Simulation summary

Ba-doped rock-salt MgO (4 Ba replacing Mg in 16 formula units), single-domain crystal at 0 K modeled by one zero-stress SQS, strain held fixed, space group P1, pseudocubic lattice constants a ≤ b ≤ c by r²SCAN+rVV10 with PBEsol's Born charges and ε∞ (remark: this method missed its lab check; the rock-salt cell is probably only metastable; the rock-salt cell is partly reconstructed; r2SCAN+rVV10 misses the rise in permittivity seen in real (Be,Mg)O films) → static permittivity along a 14.7
Ruddlesden-Popper form of Ca5Ti4O13, stress-free, space group Cmc2_1, ideal Ruddlesden-Popper cell axes a ≤ b, single domain at 0 K and fixed strain by r²SCAN+rVV10 with PBEsol's Born charges and ε∞ (remark: this method missed its lab check; functionals disagree over twofold along one direction; the cell is polar, so this may be a frozen ferroelectric's response) → static permittivity along a 238, static permittivity along b 238, static permittivity along c 41.8